DFT results

At the HSE06 on r2SCAN+rVV10 geometries level, a substrate-free Hf₀.₅Zr₀.₅O₂ film 5 cation layers thick, cut parallel to the (110) plane of the monoclinic P21/c crystal (Hf and Zr in alternate planes, bare) (remark: not checked against measurements; the k-mesh can miss a band edge) shows an ionization potential (IP) at the face with the higher vacuum level of 6.39 eV, a surface ionization potential on the side where the vacuum level lies lower of 6.30 eV, an EEA on the high-vacuum-level side of the film of 1.62 eV, a depth of the conduction band minimum below the lower of the two surface vacuum levels of 1.53 eV and a calculated Eg (counting any surface states) of 4.8 eV.

At the r2SCAN+rVV10 level, a slab model of the orthorhombic Pca21 ZrO₂ (100) surface (free-standing, 6 cation layers) (polar axis c, with 2 H2O taken up on each face per 26 Å² cell) (remark: the same calculation in HSE06 missed its lab check; sensitive to the arrangement of H; the k-mesh can miss a band edge) shows an ionisation energy I from bulk Ev (mean of top and bottom faces) of 6.29 eV.

According to HSE06 on r2SCAN+rVV10 geometries, a substrate-free HfO₂ film 8 cation layers thick, cut parallel to the (001) plane of the monoclinic P21/c crystal (bare) (remark: not checked against measurements; the k-mesh can miss a band edge) has an ionisation potential averaged over the two faces of 8.09 eV, an electron affinity E_vac − EC (avg. of both sides) of 2.84 eV and a calculated Eg (counting any surface states) of 5.2 eV.